Formula  Space group  Theory  Result
ZrPb3F10  Cmcm  PBE0  theoretical Eg^dir 7.03 eV; theoretical E_gap with SO coupling 6.48 eV; density 7.29 g cm⁻³; E_hull (compound itself excluded from the hull) 3 meV atom⁻¹
Ni2KF6  Fm-3m  r²SCAN  E_form -2.32 eV/atom
CuFeO(PO4)  Pnma  r²SCAN  maximum altermagnetic spin splitting 0.22 eV; avg. altermagnetic splitting ΔE_avg 0.019 eV; energy gain of the most stable altermagnetic configuration over the lowest non-altermagnetic one 23.4 meV per magnetic atom
CaCoO2  I-42d  r²SCAN+U  density 4.22 g cm⁻³; E_hull (compound itself excluded from the hull) 118 meV atom⁻¹